| formula | space group | system | functional | ionization energy [eV] |
|---|---|---|---|---|
| Cs2PbMgTe4 | Fddd | (001) surface | r2SCAN+rVV10 | 4.66 |